Simulation summary

crystal	case	theory	remark	average effective coordination number (ECN) of cerium atoms	average length of the bonds formed by cerium [Å]	average net Bader charge per Ce atom [e]	mean Δ(bond vector) far from dopants [Å]
free-standing (101) slab of tetragonal (P42/nmc) Hf0.5Zr0.5O2 with 6 cation layers	indexed on a 3.6 × 3.6 × 5.2 Å cell, Hf and Zr in alternate planes, bare, doped with 1 Ce for Hf per 45 Å² cell, dopants in the outermost cation layer	r2SCAN+rVV10	not checked against measurements	6.6	2.314	2.39	0.00